Simulation summary

r2SCAN+rVV10 gives a 3-atom Ti cluster on bare monoclinic HfO2(-111) (lowest flat-lying form) a d_min(Ti-Ti) in the cluster of 2.52 angstrom, a minimum distance to surface O atoms of 1.98 angstrom, a Bader net charge on the supported cluster (positive = electron-deficient) of 1.46 e, a μ_spin(cluster), Hirshfeld of 1.9 μ_B and a cluster–support adhesion energy, E_adh (gas-phase cluster fixed in the adsorbed geometry as reference, positive for binding) of 7.29 eV.